DFT results

We ran r2SCAN meta-GGA on Y₂Au₆Si₃ (P6̄2m) and found that its magnetic moment is 0.00 μB per atom.